Simulation summary

Ru (0001), bare, reaction RuO4 → RuO3* + O* at a full inhibitor layer of ethanethiol (bound by EtSH → C2H5S* + ½ H2; 6.3 per nm²), lateral cell area 1.57 nm², under 10 Pa of gas by transition-state theory on rev-vdW-DF2//r2SCAN+rVV10 (remark: not checked against measurements; each molecule is taken to wait as the bound ion; from a constrained structure, not a true saddle; the adsorbed precursor is ionized, so this holds only at about one per cell; the inhibitors move aside, over an unknown barrier; the rate leaves out the wait in a deeper state, so may be far too fast; the top may be a constrained point on the way into the layer; with estimated vibrations) => Arrhenius activation energy of the reaction from the adsorbed state (250 °C) 1.05 eV, log10 of the rate constant of the reaction from the adsorbed state in s⁻¹ (250 °C) 1.6